* tetragonal MoSi2(001) grown on cubic AlSb(110): r2SCAN+rVV10 (remark: this method failed a lab check: work of separation) work of separation (WoS) 1.37 J/m²
* orthorhombic Sn2S3(101) grown on cubic SrTiO3(110): r2SCAN+rVV10 work of separation (WoS) 0.25 J/m², shortest film–substrate distance 2.80 angstrom, dipole potential step across the interface -0.42 eV
* rock-salt ThP(100) grown on hexagonal CdS(10-10): r2SCAN+rVV10 shortest film–substrate distance 2.81 angstrom, dipole potential step across the interface -1.77 eV
* perovskite LaLuO3(100) grown on face-centered cubic Ag(110): r2SCAN+rVV10 (remark: this method missed its lab check) optical dielectric constant of the film along the surface normal 4.44
* cubic SrZrO3(110)/tetragonal InGaP2(100) [zincblende (110)] heterostructure: r2SCAN+rVV10 with HSE06 band edges E_v(SrZrO3) - E_v(InGaP2) -2.76 eV, E_c(SrZrO3) - E_c(InGaP2) 0.31 eV
* Ti3In on amorphous SiO2: r2SCAN with HSE06 band edges (remark: a learned potential made the glass; doubtful) hole Schottky barrier 5.248 eV
* amorphous Ho2Si2O7 on Si: dielectric-dependent PBE0 (remark: a learned potential made the glass; this method failed its lab check; 4f levels left out) computed insulator bandgap E_g 7.300 eV
* VPt2 on AlGaN2(0001): r2SCAN with HSE06 band edges (remark: this method failed its lab check) electron Schottky barrier 1.86 eV, hole Schottky barrier 2.32 eV
* TiAl/InP(001): r2SCAN with HSE06 band edges (remark: this method failed a lab check: a barrier's change between two contacts on one III–V crystal; this method failed a lab check: a barrier's change between two nitrides or other such compounds on Si or Ge) electron Schottky barrier 0.15 eV, hole Schottky barrier 1.19 eV
* SrMoO4(001)/Cr(110) interface: r2SCAN+rVV10 with HSE06 band edges electron Schottky barrier 0.69 eV
* Ba0.5Ca0.5Hf0.75Sn0.25O3/Ba0.5Pb0.5ZrO3 interface on SrHfO3(001): a dielectric-dependent hybrid with spin–orbit coupling E_v(Ba0.5Ca0.5Hf0.75Sn0.25O3) - E_v(Ba0.5Pb0.5ZrO3) -1.176 eV, computed bandgap of Ba0.5Ca0.5Hf0.75Sn0.25O3 6.453 eV, computed bandgap of Ba0.5Pb0.5ZrO3 4.185 eV
* MoB(112)/CuZn(110) interface: r2SCAN+rVV10 interfacial cleavage energy 3.29 J/m², adhesion energy W_ad (capped at twice the metal's surface energy) 3.23 J/m², θ_c 0 degrees, metal–substrate distance 1.84 angstrom
* Al0.0625Ga0.9375As0.9375Sb0.0625/Al0.875Ga0.125As interface on GaAs(001): HSE06 with spin–orbit coupling E_c(Al0.875Ga0.125As) - E_c(Al0.0625Ga0.9375As0.9375Sb0.0625) 0.138 eV, E_v(Al0.0625Ga0.9375As0.9375Sb0.0625) - E_v(Al0.875Ga0.125As) 0.601 eV, computed bandgap of Al0.0625Ga0.9375As0.9375Sb0.0625 1.226 eV, computed bandgap of Al0.875Ga0.125As 1.965 eV
* crystalline Ta3MoC4 on amorphous HfSiO4, with 7 interfacial O atoms per nm²: r2SCAN with HSE06 band edges (remark: a learned potential made the glass; doubtful) hole Schottky barrier 4.219 eV
* V3Si on ZnO(10-10): r2SCAN areal energy density of the interface 1.09 J/m²
* Ti on β-Ga2O3(100): r2SCAN with HSE06 band edges (remark: this method failed its lab check) electron Schottky barrier 0.34 eV, hole Schottky barrier 3.85 eV
* WO3(010)/CuPd(110) interface: r2SCAN+rVV10 (remark: this method failed a lab check: a work of adhesion's change between two substrates) interfacial cleavage energy 0.71 J/m², adhesion energy W_ad (capped at twice the metal's surface energy) 0.71 J/m², θ_c 130 degrees
* cubic RuSi(110) grown on cubic antiperovskite Ca3PN(110): r2SCAN+rVV10 work of separation (WoS) 2.41 J/m², shortest film–substrate distance 1.73 angstrom, dipole potential step across the interface 3.54 eV
* NaCl-type TbTe(100) grown on δ-Ni2Si(001): r2SCAN+rVV10 work of separation (WoS) 1.93 J/m², shortest film–substrate distance 2.57 angstrom, ΔΦ (TbTe relative to Ni2Si) -1.29 eV
* tetragonal ZrH2(101) grown on chalcopyrite CaGeN2(110): r2SCAN+rVV10 (remark: this method failed a lab check: work of separation) work of separation (WoS) 1.64 J/m²
* PbHfO3/BaZrO3 interface on PbZrO3(001): a dielectric-dependent hybrid with spin–orbit coupling (remark: this method failed a lab check: barrier for electrons) E_c(BaZrO3) - E_c(PbHfO3) 0.917 eV
* ZrIr3/AlN(10-10): r2SCAN areal energy density of the interface 2.24 J/m²
* HfSi2/AlGaN2(000-1): r2SCAN with HSE06 band edges (remark: this method failed its lab check) electron Schottky barrier 2.17 eV, hole Schottky barrier 2.02 eV
* rhombohedral CrI3(0001)/cubic Mg2Ge(111) heterostructure: r2SCAN+rVV10 with HSE06 band edges E_v(CrI3) - E_v(Mg2Ge) -0.96 eV, E_c(CrI3) - E_c(Mg2Ge) 0.10 eV